Computed values

Within PBEsol, a neutral Se-on-S antisite (site 1 of 3) in Mg2Zn2S3Se (Pm) (32-atom cell, from the pure elements) is found to have a formation energy of 0.31 eV.
Within r²SCAN+D3(BJ)-ATM, a neutral tungsten vacancy in Ta$_2$W$_2$VC$_5$ (I4/mmm) (50-atom cell, chemical potentials of the pure elements) (remark: doubtful: it includes the strain energy of another functional's geometry) is found to have a formation energy of 0.85 eV.